First-principles data

rhombohedral MgCd₃ZnTe₅ (R3m, no. 160), (112̄0) slab, 6.8 Å film by DFT-PBEsol -> valence band maximum below the vacuum level 5.3 eV
rhombohedral NaYTl₂Cl₆ (R3̄, no. 148), (112̄0) slab, 15.0 Å film by DFT-PBEsol -> valence band maximum below the vacuum level 6.8 eV
trigonal LaNiO₆I (P312, no. 149), (112̄0) slab, 10.4 Å film by DFT-HSE06 -> valence band maximum below the vacuum level 7.0 eV
tetragonal NaAuC₂ (P4/mmm, no. 123), (110) slab, 10.5 Å film by DFT-r2SCAN -> valence band maximum below the vacuum level 5.6 eV
CsNaPH (P3m1), (11-20) surface, 10.2 Å film by DFT-HSE06 -> valence band maximum below the vacuum level 3.2 eV
Rb₂PBr₅, (100) slab, about 12 Å thick (on the ordered crystal's own axes), with Cl for the outermost Br by DFT-r2SCAN -> valence band maximum below the vacuum level 5.7 eV
orthorhombic AgCuS (Pnma, no. 62), (100) slab, 4.0 Å film by DFT-PBEsol -> valence band maximum below the vacuum level 3.5 eV
tetragonal CdAs₂ (P4₁2₁2, no. 92), (001) slab, 15.4 Å film by DFT-HSE06 -> valence band maximum below the vacuum level 4.9 eV
orthorhombic HfSnS₃Se (Imm2, no. 44), (110) slab, 5.2 Å film by DFT-r2SCAN -> valence band maximum below the vacuum level 6.1 eV
monoclinic VSnS₄ (P2/c, no. 13), freestanding sheet, 2 layers by HSE06+D3(BJ) -> valence band maximum below the vacuum level 7.1 eV
monoclinic Ba₂SrSn₂Sb₄ (C2/m, no. 12), (010) slab, 5.3 Å film by r²SCAN+rVV10 -> valence band maximum below the vacuum level 3.4 eV
AlCl3, sheet by DFT-HSE06 -> valence band maximum below the vacuum level 8.9 eV
monoclinic Cd₃Zn₂Te₅ (Cm, no. 8), (010) slab, 6.7 Å film by r²SCAN+rVV10 -> valence band maximum below the vacuum level 5.5 eV
monoclinic W₂SnS₅Te (Cm, no. 8), freestanding sheet, 1 layer by MS-PBEl (remark: doubtful) -> valence band maximum below the vacuum level 5.8 eV
rhombohedral MgTe (R3̄m, no. 166), freestanding sheet, 2 layers by r²SCAN+D3(BJ) -> valence band maximum below the vacuum level 6.0 eV
hexagonal Mg₃BN₃ (P6₃/m, no. 176), (0001) slab, 6.7 Å film by DFT-HSE06 -> valence band maximum below the vacuum level 5.5 eV
orthorhombic Al₂NP (Pmc2₁, no. 26), (110) slab, 9.0 Å film by DFT-r2SCAN -> valence band maximum below the vacuum level 5.5 eV
hexagonal Sc₂CS (P6₃/mmc, no. 194), (112̄0) slab, 3.4 Å film by rev-vdW-DF2 -> valence band maximum below the vacuum level 4.5 eV
stannite Cu₂CdSiTe₄ (I4̄2m, no. 121), (100) slab, 15.2 Å film by DFT-r2SCAN -> valence band maximum below the vacuum level 5.4 eV
Zn4SSe2Te (R3m), (11-20) surface, 10.0 Å film by DFT-HSE06 -> valence band maximum below the vacuum level 5.9 eV
monoclinic YbH₂O₂Cl (P2₁/m, no. 11), (010) slab, 5.3 Å film by DFT-HSE06 (remark: 4f levels left out) -> valence band maximum below the vacuum level 8.3 eV
Rb2TlBr3 (Immm), (001) surface, 14.3 Å film by TASK -> valence band maximum below the vacuum level 5.2 eV
rhombohedral KIrF₆ (R3̄m, no. 166), (112̄0) slab, 11.4 Å film by DFT-r2SCAN -> valence band maximum below the vacuum level 7.4 eV
orthorhombic Bi₂Sb₂S₃Se₃ (Pmc2₁, no. 26), freestanding sheet, 1 layer by HSE06+D3(BJ) (remark: doubtful) -> valence band maximum below the vacuum level 6.0 eV